* CAsOF7 (P21/m, no. 11): BSE on r2SCAN linear dichroism of the C K edge 29.30 Mb, depth of the C K edge's first peak under the conduction band by the Bethe-Salpeter equation 7.4 eV